DFT results

sapphire (aluminum oxide), Zn_Al–F_O pair, in its lowest form at each charge | DD-r2SCAN (remark: not checked against measurements) | relaxation volume in charge state +1 with the Fermi level at the valence band maximum: 7.2 Å3 | V_rel (q = +1, EF = CBM): 15.2 Å3
zircon-type hafnium orthosilicate, V_O–Ti_Hf pair, in its lowest form at each charge | DD-r2SCAN (remark: not checked against measurements) | relaxation volume in charge state +2 with the Fermi level at the valence band maximum: -3.3 Å3 | V_rel (q = +2, EF = CBM): 4.4 Å3 | strain derivative of the defect formation energy, dE_f/dε, for biaxial tension in the (001) plane, q = +2, EF at the VBM: 57 meV/% | strain derivative of the defect formation energy for uniaxial stress along [100] (tensile strain positive), charge state +2, EF at the VBM, minimum over defect orientations: -85 meV/% | maximum strain derivative of the defect formation energy over orientations, uniaxial tension along [100], charge state +2, Fermi level at the VBM: 139 meV/%
CuAu-I ordered In0.5Ga0.5As (space group P-4m2), Zr_Ga center, an ordered alloy, in its lowest form at each charge | DD-r2SCAN (remark: not checked against measurements) | relaxation volume in charge state +1 with the Fermi level at the valence band maximum: 14.6 Å3 | V_rel (q = +1, EF = CBM): 30.5 Å3 | strain derivative of the defect formation energy, dE_f/dε, for biaxial tension in the (001) plane, q = +1, EF at the VBM: -119 meV/% | slope of defect formation energy vs. tensile strain, uniaxial stress loading along tetragonal [100], charge +1, Fermi level at VBM: -58 meV/%
diamond (carbon), Fe_C center, in its lowest form at each charge | r2SCAN | Ω_rel at q = 0: 7.9 Å3 | dE_f/dε for biaxial strain in the (001) plane, tension positive, q = 0: -399 meV/% | strain derivative of the defect formation energy under uniaxial tension along [110], charge state 0: -197 meV/%
θ-TaN (space group P-6m2), W on Ta's site next to a vacancy of Ta, in the lowest form on its migration path | r2SCAN (remark: a rival form or path lies close; not checked against measurements) | trace of the relaxation volume tensor: -5.3 Å3
wurtzite ZnO (space group P63mc), Os on Zn's site, in its lowest form at each charge | HSEsol (remark: not checked against measurements) | relaxation volume in charge state +3 with the Fermi level at the valence band maximum: 17.0 Å3 | V_rel (q = +3, EF = CBM): 24.0 Å3 | strain derivative of the defect formation energy, dE_f/dε, for biaxial tension in the (001) plane, q = +3, EF at the VBM: -262 meV/% | strain derivative of the defect formation energy for uniaxial stress along [100] (tensile strain positive), charge state +3, EF at the VBM, minimum over defect orientations: -73 meV/% | maximum strain derivative of the defect formation energy over orientations, uniaxial tension along [100], charge state +3, Fermi level at the VBM: -70 meV/%
4H-silicon carbide, Ti_Si–F_C pair, in its lowest form at each charge | HSE06 (remark: not checked against measurements) | Ω_rel at q = 0: 9.6 Å3 | dE_f/dε for biaxial strain in the (001) plane, tension positive, q = 0: -13 meV/% | minimum ∂E_form/∂ε over orientations, uniaxial tension along [100] with lateral relaxation, charge state 0: -8 meV/% | rate of change of the formation energy with uniaxial-stress tensile strain along [100], q = 0, highest value over orientations: -4 meV/%
wurtzite aluminum nitride, Mg_Al–Ge_Al pair, in its lowest form at each charge | HSEsol (remark: the pair may not be bound; not checked against measurements) | relaxation volume in charge state -2 with the Fermi level at the valence band maximum: 13.8 Å3 | V_rel (q = -2, EF = CBM): 0.2 Å3 | strain derivative of the defect formation energy, dE_f/dε, for biaxial tension in the (001) plane, q = -2, EF at the VBM: -375 meV/% | strain derivative of the defect formation energy for uniaxial stress along [100] (tensile strain positive), charge state -2, EF at the VBM, minimum over defect orientations: -137 meV/% | maximum strain derivative of the defect formation energy over orientations, uniaxial tension along [100], charge state -2, Fermi level at the VBM: -127 meV/%
monoclinic hafnia, Li_i–La_Hf pair, in its lowest form at each charge | r2SCAN (remark: not checked against measurements) | relaxation volume in charge state +1 with the Fermi level at the valence band maximum: 19.5 Å3 | V_rel (q = +1, EF = CBM): 20.3 Å3
cubic boron arsenide (space group F-43m), Si_B–Si_As pair, in its lowest form at each charge | HSE06 (remark: not checked against measurements) | Ω_rel at q = 0: 11.5 Å3 | dE_f/dε for biaxial strain in the (001) plane, tension positive, q = 0: -159 meV/% | minimum ∂E_form/∂ε over orientations, uniaxial tension along [110] with lateral relaxation, charge state 0: -82 meV/% | rate of change of the formation energy with uniaxial-stress tensile strain along [110], q = 0, highest value over orientations: -74 meV/%